DFT results

- H-covered Ge(110), reaction GeH3SiH3(g) + H* → GeH3* + SiH4(g) (exchange with a surface group; the molecule's Ge atom gives one of its own H atoms to the leaving group, and takes the surface's) at a surface Ge atom, 1.36 nm² cell: HSE06-D3(BJ)//r2SCAN+rVV10 (remark: not checked against measurements) adsorption energy before reaction (negative if bound) -0.36 eV, reaction energy (from the separated reactants to the separated products) -0.46 eV, reaction energy (from the separated reactants to the adsorbed products, before desorption) -0.68 eV, desorption energy of the gaseous product 0.22 eV
- (2×1) Si(100) with one hydrogen atom chemisorbed on each atom of the surface dimers, etch step (*Si)2(*SiH)SiH + HCl(g) → (*Si)2SiHCl + *SiH2 (HCl breaking the Si-Si dimer bond; doped with P; P in place of a subsurface Si, two bonds from the site), 1.18 nm² cell: RPBE//r2SCAN+rVV10 (remark: not checked against measurements; a state is metallic, and so sensitive to the k-mesh) adsorption energy before reaction (negative if bound) 0.15 eV
- OH-covered bixbyite In2O3(111), bridging OH site density 3.4 per nm², reaction OH* + HCOOH → O2CH* + H2O (surface group's replacement), 1.78 nm² cell: RPBE//r2SCAN+rVV10 (remark: not checked against measurements; a more strongly bound state lies off this path) adsorption energy before reaction (negative if bound) -0.27 eV
- α-quartz SiO2(10-10) at 7.6 vicinal silanol groups/nm², etch step (*O)2SiF2 + HCl(g) → (*O)SiClF2 + *OH (HCl breaking the Si-O back bond; once the site has reacted with 1 HF), 1.31 nm² cell: r2SCAN+rVV10 (remark: not checked against measurements) adsorption energy before reaction (negative if bound) -0.39 eV, reaction energy (from the separated reactants to the product) 0.30 eV, reaction energy (from the separated reactants to the product, at the best site found) -0.06 eV
- hydroxylated m-HfO2(-111) slab carrying 2.3 terminal OH and 2.3 bridging OH groups per square nanometre, reaction O-H* + SiH2Me2 → O-SiHMe2* + H2 (first ligand exchange), 1.31 nm² cell: rev-vdW-DF2//r2SCAN+rVV10 (remark: not checked against measurements) adsorption energy before reaction (negative if bound) -0.64 eV, reaction energy (from the separated reactants to the separated products, at the best site found) -1.35 eV
- β-Si3N4(0001) surface terminated with 6.0 F and 6.0 NH per nm², ligand transfer F* + In(CH3)3 → CH3* + InF(CH3)2, which hands CH3 to a top Si atom (originally bonded to 3 N and 1 F), 1.50 nm² cell: ωB97M-V//r2SCAN+rVV10 (remark: not checked against measurements) adsorption energy before reaction (negative if bound) -0.60 eV, reaction energy (from the separated reactants to the separated products) 0.43 eV, reaction energy (from the separated reactants to the adsorbed products, before desorption) -0.36 eV, desorption energy of the gaseous product 0.78 eV
- LiF(100), ligand transfer F* + SiCl4 → Cl* + SiFCl3, which hands Cl to a top Li atom (originally bonded to 5 F), 1.18 nm² cell: RPBE//r2SCAN+rVV10 (remark: not checked against measurements) adsorption energy before reaction (negative if bound) 0.27 eV, reaction energy (from the separated reactants to the separated products) -0.02 eV, reaction energy (from the separated reactants to the adsorbed products, before desorption) 0.16 eV, desorption energy of the gaseous product -0.18 eV
- bare Re(0001) facet, reaction AlMe3 → AlMe2* + Me* (dissociative adsorption), 1.05 nm² cell: RPBE//r2SCAN+rVV10 (remark: not checked against measurements) adsorption energy before reaction (negative if bound) -0.36 eV, reaction energy (from the separated reactants to the product) -0.80 eV, reaction energy (from the separated reactants to the product, at the best site found) -0.91 eV
- bare Au(111) facet, reaction N2H4 → NH2* + NH2* (dissociative adsorption), 1.16 nm² cell: rev-vdW-DF2//r2SCAN+rVV10 (remark: not checked against measurements) adsorption energy before reaction (negative if bound) -0.74 eV, reaction energy (from the separated reactants to the product) 0.69 eV, reaction energy (from the separated reactants to the product, at the best site found) -0.26 eV
- Si0.5Ge0.5(100)-(2×1):H (one H per dimer atom), etch step (*Ge)(*Si)(*SiH)GeF + HF(g) → (*Si)(*SiH)GeF2 + *GeH (HF breaking the Ge-Ge back bond), at the Ge that starts bonded to F at 1.77, Si at 2.40, Si at 2.47 and Ge at 2.44 Å, whose 2.44 Å bond breaks, 1.22 nm² cell: HSE06-D3(BJ)//r2SCAN+rVV10 with a ωB97M-V cluster correction (remark: not checked against measurements; one random arrangement of the alloy) adsorption energy before reaction (negative if bound) -0.51 eV, reaction energy (from the separated reactants to the product) 0.19 eV
- otherwise H-covered Ge(001)-2×1, reaction SiH3CH3(g) → SiH3* + CH3* (dissociative adsorption; SiH3 goes to the Sn atom and CH3 to the Ge atom) at the two atoms of one dimer (bare Ge and bare Sn), 2.56 nm² cell: HSE06-D3(BJ)//r2SCAN+rVV10 (remark: not checked against measurements) adsorption energy before reaction (negative if bound) -0.63 eV, reaction energy (from the separated reactants to the product, at the best site found) -1.41 eV
- CuCl (110), ligand transfer Cl* + Hacnac → acnac* + HCl (acnac = 4-iminopent-2-en-2-olate), which hands acnac to a top Cu atom (originally bonded to 3 Cl), 1.60 nm² cell: HSE06-D3(BJ)//r2SCAN+rVV10 (remark: not checked against measurements; other bonds change too; the whole slab distorted, so it may not be the real surface) adsorption energy before reaction (negative if bound) -1.02 eV